LaScCu2O4 (P-3m1, no. 164) by GGA-PBEsol -> conduction-band effective mass 0.99 mₑ
MgSnP2O8 (C2/m, no. 12) by GGA-PBEsol -> conduction-band effective mass 0.55 mₑ
zinc tungsten oxide (I4_1/a, no. 88) by r²SCAN -> conduction-band effective mass 0.93 mₑ
InBiSe2 (R3m, no. 160) by rSCAN -> conduction-band effective mass 0.23 mₑ